Calculated properties

We ran PET-MAD on LiZn2ScS4 [P-3m1, no. 164] (temperature: 1200) and found that its difference between the largest and the smallest expansion along the cell's axes, from 300 K to 1200 K, in dynamics under a universal potential is 3.3 10⁻⁶/K.